Computed values

Within LAK with a full core hole on r2SCAN geometries, an O atom (neighbours Ga at 1.83 Å (which has 4 O), In at 2.11 Å (6 O), In at 2.18 Å (6 O), In at 2.27 Å (6 O)) in InGaZnO4 (amorphous) (defect-free, quenched sample 5, 1 eV broadening, energy scale calibrated to ZnO's measured peak) (remark: such values missed their lab check; a learned potential made the glass) is found to have an O K-edge XANES onset energy at σ = 0.25 Mb of 532.50 eV, an O K-edge XAS intensity-weighted average energy (IWAE, 528–548 eV) of 538.68 eV, a position of the 1st of 2 absorption peaks at the O K edge of 533.9 eV and a photon energy of O K-edge absorption peak 2 of 2 of 538.0 eV.